Simulation summary

As measured, unstrained Y2S3 (P21/m) has a refractive index of 2.61 (at 589 nm).
Q: What does DFT (PBEsol) give for Y₂S₃ (R3̄, no. 148) (in the Sc₂S₃ lattice)?
A: The lowest optical-branch frequency at the BZ center (negative for an imaginary mode) is 69.70 1/cm, the one-third of the trace of the high-frequency dielectric tensor is 7.556, the zero-frequency electronic refractive index (directional average) is 2.749 and the extraordinary minus ordinary refractive index is -0.119.

Task: estimate the r2SCAN+D3(BJ) result for Ga₂ZnSiN₄ (I4̄2m, no. 121).
Answer: lowest optical-branch frequency at the BZ center (negative for an imaginary mode) 188.3 1/cm, one-third of the trace of the high-frequency dielectric tensor 5.094, zero-frequency electronic refractive index (directional average) 2.257 and extraordinary minus ordinary refractive index -0.013

Task: estimate the DFT (PBEsol) result for ordered Ta₀.₅Nb₁.₅Ni (Amm2, no. 38) ((100) biaxial strain, ε = -2.4%).
Answer: lowest optical-branch frequency at the BZ center (negative for an imaginary mode) 118.6 1/cm

Q: What does DFT (r2SCAN) give for CaLa2Zn (P4/mmm) (+1.6% biaxial strain in the (100) plane, other dimensions held)?
A: The lowest optical-branch frequency at the BZ center (negative for an imaginary mode) is 67.04 1/cm.